Crystal, Method, Remark, Result
amorphous Ge35Si26Se39, r2SCAN+rVV10, a learned potential made the glass, Born effective charge averaged over Ge atoms 0.86 e; Born effective charge averaged over Se atoms -1.68 e; Born effective charge averaged over Si atoms 1.35 e
"non-crystalline Ge–As–P–Se (11 at.% Ge, 9 at.% As, 12 at.% P and 68 at.% Se)", r2SCAN+rVV10, a learned potential made the glass, Born effective charge averaged over As atoms 1.75 e; Born effective charge averaged over Ge atoms 2.46 e; Born effective charge averaged over P atoms 1.37 e; Born effective charge averaged over Se atoms -0.87 e